DFT results

Q: What does r2SCAN ΔSCF on r2SCAN+rVV10 geometries give for a C atom (bonded to H, C and N; one of 2 alike) of intact adsorbed 1,3-dimethylimidazol-2-ylidene on amorphous HfO2 with a surface OH density of 6.7 nm⁻² (surface coverage 0.84 nm⁻²) (remark: its lab check passed, but had no case like this; one small patch, and a learned potential made the glass)?
A: The C 1s XPS binding energy referred to the vacuum level of the surface before adsorption and calibrated to a single measured peak is 290.74 eV.

Q: What does r2SCAN ΔSCF on r2SCAN+rVV10 geometries give for a C atom (in C2H4O2; bonded to 2 O and C, and to C of the surface) of reacted acetic acid (turned into C3H7O2 (with CH3 from the slab, on Si)) on α-cristobalite SiO2(101) slab terminated by 2.4 Me3SiO and 2.4 OH groups per nm² of surface (surface coverage 0.61 nm⁻²) (remark: its lab check passed, but had no case like this; one of several forms of this termination; other products may be lower)?
A: The C 1s XPS binding energy referred to the vacuum level of the surface before adsorption and calibrated to a single measured peak is 293.07 eV.

Q: What does RPBE ΔSCF on r2SCAN+rVV10 geometries give for a C atom (in C2H3; bonded to H and C, and to 3 Ru of the surface) of reacted C2H2 (turned into C2H3 (with H from the slab, on Ru)) on Ru(0001) surface with a monolayer of hydrogen adsorbed at fcc hollow sites (surface coverage 0.99 nm⁻²) (remark: other products may be lower)?
A: The C 1s BE (vs. EF, one-point calibration to experiment) is 283.97 eV.

Task: estimate the HSE06 ΔSCF on r2SCAN+rVV10 geometries result for a C atom (in CH3; bonded to 3 H, and to Si of the surface) of reacted AlMe3 (split into C2H6AlF (with F from the slab, on F) and CH3 (on Si)) on silicon (100) surface in the 2×1 reconstruction with one fluorine atom bonded to each dimer atom (surface coverage 0.85 nm⁻²) (remark: its lab check passed, but had no case like this; other products may be lower).
Answer: C 1s XPS binding energy referred to the vacuum level of the surface before adsorption and calibrated to a single measured peak 290.01 eV

Task: estimate the r2SCAN ΔSCF on r2SCAN+rVV10 geometries result for a C atom (bonded to H and 2 C, and to 2 Mo of the surface) of intact adsorbed hexafluoroacetylacetone (enol) on adsorbate-free Mo(110) (surface coverage 0.89 nm⁻²) (remark: its lab check passed, but had no case like this).
Answer: C 1s BE (vs. EF, one-point calibration to experiment) 284.49 eV

Task: estimate the RPBE ΔSCF on r2SCAN+rVV10 geometries result for a C atom (bonded to 3 H and Si; one of 3 alike) of intact adsorbed SiMe3Cl on adsorbate-free Ir(111) (surface coverage 0.98 nm⁻²) (remark: its lab check passed, but had no case like this; at best metastable, as a reacted form is lower).
Answer: C 1s BE (vs. EF, one-point calibration to experiment) 283.96 eV

Task: estimate the PBEsol ΔSCF on r2SCAN+rVV10 geometries result for a C atom (bonded to 3 H and C; the higher in binding energy of 2 such) of gaseous 2,4-dimethyl-1,3-pentadiene (Hdmpd) (gas phase, single molecule).
Answer: C 1s CEBE (vs. vacuum, calibrated to one measured line) 290.50 eV and C 1s core-level shift with respect to C bound to 4 H atoms in gaseous CH4 -0.34 eV

Q: What does RPBE ΔSCF on r2SCAN+rVV10 geometries give for a C atom (bonded to O and Ru; one of 2 alike) of gaseous dicarbonyl(cyclopentadienyl)(ethyl)ruthenium (RuCpEt(CO)2) (isolated molecule) (remark: its lab check passed, but lacked some of these elements)?
A: The C 1s CEBE (vs. vacuum, calibrated to one measured line) is 292.38 eV and the C 1s core-level shift with respect to C bound to 4 H atoms in gaseous CH4 is 1.54 eV.

Q: What does RPBE ΔSCF on r2SCAN+rVV10 geometries give for a C atom (bonded to H and 2 C, and to Ti of the surface) of intact adsorbed (benzene)(1,3-cyclohexadiene)ruthenium on clean (100) surface of TiN (surface coverage 0.86 nm⁻²) (remark: its lab check passed, but had no case like this; partly dissociated, with a bond stretched by over 18%)?
A: The C 1s BE (vs. EF, one-point calibration to experiment) is 284.45 eV.

Q: What does r2SCAN ΔSCF on r2SCAN+rVV10 geometries give for a C atom (bonded to 3 H and N; one of 2 alike) of intact adsorbed HNMe2 on amorphous Al2O3 with 7.2 F per nm² (coverage 0.90 per nm²) (remark: its lab check passed, but had no case like this; one small patch, and a learned potential made the glass; the surface is metastable, as it has a lower form)?
A: The C 1s XPS binding energy referred to the vacuum level of the surface before adsorption and calibrated to a single measured peak is 292.45 eV.

Q: What does r2SCAN ΔSCF on r2SCAN+rVV10 geometries give for a C atom (bonded to 2 H and C, and to 3 W of the surface) of intact adsorbed (2,4-dimethylpentadienyl)(ethylcyclopentadienyl)ruthenium on bare W(110) (coverage 0.88 per nm²) (remark: its lab check passed, but had no case like this; partly dissociated, with a bond stretched by over 18%)?
A: The C 1s BE (vs. EF, one-point calibration to experiment) is 284.76 eV.

Q: What does HSE06 ΔSCF on r2SCAN+rVV10 geometries give for a C atom (bonded to 3 H and C) of intact adsorbed EtSH on (-111)-oriented monoclinic ZrO2 after surface hydroxylation (4.5 × 10¹⁴ OH/cm² in bridging sites) (surface coverage 0.75 nm⁻²) (remark: its lab check passed, but had no case like this; at best metastable, as a reacted form is lower)?
A: The C 1s XPS binding energy referred to the vacuum level of the surface before adsorption and calibrated to a single measured peak is 290.11 eV.